Calculated properties

formula & space group & case & functional & long-wave refractive index by independent particles & long-wave birefringence by independent particles & measured \\
\hline
RbMgBO$_3$ & P2$_1$3 & gap: HSE06, wavelength: 589, thickness: 500 & r2SCAN with independent particles and HSE06's gap, at long wavelengths & 1.57 & 0.000 & - \\
K15Sc7Ir8O30 & C2/m & gap: HSE06, wavelength: 589, thickness: 500 & r2SCAN with independent particles and HSE06's gap, at long wavelengths & 2.06 & 0.165 & - \\
Cu$_2$SiSe$_3$ & Cmc2$_1$ & gap: HSE06, wavelength: 589, thickness: 500 & r2SCAN+rVV10 with independent particles and HSE06's gap, at long wavelengths & 2.92 & 0.140 & - \\
Zn$_4$TiGe$_2$SiN$_8$ & P2 & gap: HSE06, wavelength: 589, thickness: 500 & r2SCAN with independent particles and HSE06's gap, at long wavelengths & 2.32 & 0.029 & - \\
Rb2Si4O9 & P63/m & gap: G0W0, wavelength: 193, thickness: 500 & r2SCAN with independent particles and G0W0's gap, at long wavelengths & 1.57 & 0.018 & - \\
cadmium hydroxychloride & P6$_3$mc & gap: G0W0, wavelength: 589, thickness: 500 & r2SCAN+rVV10 with independent particles and G0W0's gap, at long wavelengths & 1.78 & 0.011 & - \\
2H-gallium arsenide & - & gap: HSE06, wavelength: 589, thickness: 500 & r2SCAN with independent particles and HSE06's gap, at long wavelengths & 3.20 & 0.043 & GaAs (F-43m): refractive index 3.42 (single crystal) \\
MgBe$_2$(PO$_4$)$_2$ & C2/c & gap: HSE06, wavelength: 589, thickness: 500 & r2SCAN with independent particles and HSE06's gap, at long wavelengths & 1.56 & 0.017 & - \\
BaSrZrNbO$_6$ & R-3 & gap: HSE06, wavelength: 589, thickness: 500 & r2SCAN with independent particles and HSE06's gap, at long wavelengths & 2.25 & 0.495 & - \\
Ca$_7$SnGe$_{12}$O$_{32}$ & Cm & gap: HSE06, wavelength: 589, thickness: 500 & r2SCAN with independent particles and HSE06's gap, at long wavelengths & 1.87 & 0.030 & - \\
Li$_5$Zn$_2$N$_3$ & R-3m & gap: HSE06, wavelength: 589, thickness: 500 & r2SCAN with independent particles and HSE06's gap, at long wavelengths & 2.37 & 0.341 & - \\
B$_3$AsP$_2$ & Cmc2$_1$ & gap: HSE06, wavelength: 589, thickness: 500 & r2SCAN with independent particles and HSE06's gap, at long wavelengths & 2.91 & 0.066 & - \\
SnO(SO$_4$) & Pnma & gap: HSE06, wavelength: 589, thickness: 500 & r2SCAN with independent particles and HSE06's gap, at long wavelengths & 1.68 & 0.039 & - \\
K$_4$TiSiAs$_4$ & I222 & gap: HSE06, wavelength: 589, thickness: 500 & r2SCAN with independent particles and HSE06's gap, at long wavelengths & 2.50 & 0.490 & - \\
MgUHf$_{22}$O$_{24}$N$_{16}$ & Pm & gap: own, wavelength: 589, thickness: 500 & r2SCAN with independent particles and r2SCANh's gap, at long wavelengths & 2.21 & 0.151 & - \\
chalcopyrite zinc germanium phosphide & - & gap: own, wavelength: 589, thickness: 500 & r2SCAN with independent particles and r2SCAN's gap, at long wavelengths & 3.29 & 0.025 & refractive index 3.14 (at 2300 nm), size of the birefringence 0.039 (single crystal, positive (ne > no)) \\